{"compound": "Na-Sr-Bi compound NaSrBi", "space_group": "P-62m, hexagonal", "system": "(10-10) surface plane, 21.6 Å film", "method": "LAK", "remark": "doubtful: it includes the strain energy of another functional's geometry", "surface energy [J/m²]": 0.60}
{"compound": "Ca-Pd-Ag compound CaPd2Ag4", "space_group": "I4/mmm, tetragonal", "system": "neutral vacancy on the Pd sublattice, 28-atom cell, from the pure elements", "method": "hybrid DFT (HSE06)", "remark": "doubtful: it includes the strain energy of another functional's geometry", "E_f [eV]": 1.58}
{"compound": "ZrSeTe", "space_group": "P63mc, hexagonal", "system": "two-dimensional (2D) nanosheet, 1 layer", "method": "r²SCAN+D3(BJ)", "CBM depth below vacuum [eV]": 4.88}
{"compound": "Mg-Ga-Al compound Mg3Ga2Al", "space_group": "Ibam, orthorhombic", "system": "(010) surface plane, 21.3 Å film", "method": "TASK", "calculated bandgap [eV]": 0.00}
{"compound": "Ti6GeSi2", "space_group": "P31m", "method": "DFT (LDA)", "electronic density of states near the Fermi level (within about 0.4 eV) [states/eV per atom]": 0.759}
{"compound": "Ti-Ta-Co-Al compound Ti3TaCoAl5", "space_group": "P4mm, tetragonal", "system": "neutral Co-on-Ti antisite defect (site 3 of 3), 40-atom cell", "method": "DFT (PBEsol)", "electronic density of states near the Fermi level (within about 0.4 eV) [states/eV per atom]": 0.721, "spin polarization ratio near the Fermi energy [%]": -2.52, "max. atomic spin moment ms [μB]": 1.289}
{"compound": "Pd-Au-Ag compound Pd5Au2Ag", "space_group": "Pbam, orthorhombic", "system": "neutral Ag-on-Au antisite defect, 32-atom cell, from the pure elements", "method": "PET-OMat-S (machine-learned potential)", "E_f [eV]": 0.13}
{"compound": "silver copper tin telluride Ag2CuSnTe4", "space_group": "I-42m, tetragonal", "system": "neutral Sn-on-Cu antisite defect, 32-atom cell", "method": "BEEF-vdW", "electronic density of states near the Fermi level (within about 0.4 eV) [states/eV per atom]": 0.316}